Crystal, Space group, Case, Method, Remark, Result
V_Al near the interface of coherently strained Al0.5Ga0.5N on GaN(0001), -, "3.5-Å depth in Al0.5Ga0.5N relative to interface 2, where Al0.5Ga0.5N meets the (000-1) N-face of GaN, 4 bonds to N", r²SCAN, one site in one model; the defect moves or rebonds away from this site; not converged with the cell's size; the same calculation in HSE06 missed its lab check, "effective electron correlation energy, U_eff, of the defect in charge state +3 0.93 eV"
gaseous Co(OAc)3, -, name: tris(acetato)cobalt, binary-encounter-Bethe (BEB) theory on Hartree-Fock orbitals with an ωB97M-V threshold, not checked against measurements; its ionization threshold is unsure, maximum of the total ionization cross section σ_ion(E) for electron collisions 22.2 Å²; electron ionization (EI) cross-section peak energy 98 eV
cubic boron arsenide, -, "substitutional Ni on the B site, minimum-energy configuration at every charge state", r²SCAN, not checked against measurements, "relaxation volume for q = -2, EF at the VBM 9.8 Å3; defect relaxation volume in charge state -2 at EF = E_CBM 12.0 Å3; dE_f/dε_∥ ((001) biaxial strain, tension positive, charge state -2, EF = E_VBM) -132 meV/%; dE_f/dε for uniaxial stress ∥ [110] (ε > 0 in tension, q = -2, EF = E_VBM, min. over orientations) -91 meV/%; max. dE_f/dε over orientations (uniaxial stress ∥ [110], tensile ε > 0, q = -2, EF = E_VBM) -39 meV/%"
tetragonal hafnium oxide, -, substitutional Y on the Hf site, HSE06, not checked against measurements, highest stable defect charge state 1 e; q_min (lowest stable charge state) -1 e
diamond cubic silicon, Fd-3m, "complex formed by a substitutional Au atom and a substitutional Al atom, minimum-energy configuration at every charge state", HSE06, -, "lowest principal value of the force dipole tensor at defect charge q = -1, Fermi level at the top of the valence band (positive when it dilates the crystal) -4.6 eV; intermediate principal value of the elastic dipole tensor (positive = expansive) for charge state -1, Fermi level at the VBM 4.6 eV; largest eigenvalue of the defect force-dipole tensor at charge -1, with the Fermi level at the valence band edge (positive when the defect expands the lattice) 13.0 eV"
α-cristobalite SiO2(101) with 4.9 single silanols per nm², -, "band of the rock of CH3 bonded to O (2 modes per cell) at the reacting site after the step O-HfCl3* + MeOH → O-HfCl2(OMe)* + HCl (earlier: HfCl4 binds at O-H and loses Cl as HCl), 1.6 nm² cell", PBEsol, such values missed their lab check in r2SCAN+rVV10; the product may have lower forms, ω_harm (intensity-weighted mean) 1139 1/cm
"vacant O site with 2 N occupying 2 adjacent O sites, near the amorphous HfO2/amorphous In2O3 interface", -, at a depth of 2.4 Å in amorphous In2O3 from interface 1, TASK, one site in one model; one charge is only metastable; the defect moves or rebonds away from this site; a nearby site is lower; a lower state of another sort isn't counted; an unsure charge correction; the same calculation in HSE06 missed its lab check, (+5/+4) charge transition level above the a-In2O3 VBM 3.81 eV
aq. reaction producing Zn(OH)2(H2O)2 + SeH2 from H2O + Zn(OH)(SeH)(H2O)2, -, "pure water as a continuum only, non-dissociated solutes at 1 mol/L", ωB97M-V/SMD//B3LYP-D4, checked against only a few measurements, free-energy change ΔG from reactants to products at 25 °C 62.9 kJ/mol; ΔE_elec of reaction 84.9 kJ/mol